{"compound": "BaMn₂As₂ (100)", "space_group": "No. 139", "system": "slab: large", "method": "the study of adsorption in BEEF-vdW (on RPBE's structures)", "spread of the adsorption energy of N over BEEF-vdW's ensemble [eV]": 0.35}
{"compound": "MnAu₄ (121)", "space_group": "No. 87", "method": "the study of adsorption in BEEF-vdW (on RPBE's structures)", "spread of the adsorption energy of N over BEEF-vdW's ensemble [eV]": 0.35}
{"compound": "Sr2InAl3", "space_group": "Cm", "system": "(001) surface", "method": "the study of adsorption in BEEF-vdW (on RPBE's structures)", "spread of the adsorption energy of N over BEEF-vdW's ensemble [eV]": 0.49}
{"compound": "ZrNi₄As₂ (211)", "space_group": "No. 136", "method": "the study of adsorption in BEEF-vdW (on RPBE's structures)", "spread of the adsorption energy of N over BEEF-vdW's ensemble [eV]": 0.24}